DFT results

At the r2SCAN+rVV10 level, the reaction Hf(OiPr)3* + F* → Hf vacancy + HfF(OiPr)3(g) at a top Hf atom (originally bonded to 6 F; already out on the surface, 6.3 Å from its lattice site) on surface-fluorinated monoclinic HfO<sub>2</sub>(-111) (F coverage: 18.3 atoms/nm²) (on a reconstructed surface, cell area 1.31 nm²) (remark: not checked against measurements; includes a rearrangement of the surface; the surface has many rebuilt forms, and lower ones may exist; the surface is metastable, as it has a lower form) shows a desorption energy of the etching product of 3.79 eV.